| Formula | Case | Theory | Remark | Fraction of O character at the top of the valence band | CBM Ti fraction | CBM W fraction | CBM O fraction |
|---|---|---|---|---|---|---|---|
| Ti-site co-substituted BaTiO3 perovskite (1 Mg + 1 W, 8-f.u. cell) | lowest-energy arrangement identified, zero stress, space group Cm (No. 8) | r2SCAN+rVV10 | not checked against measurements | 0.98 | 0.55 | 0.30 | 0.14 |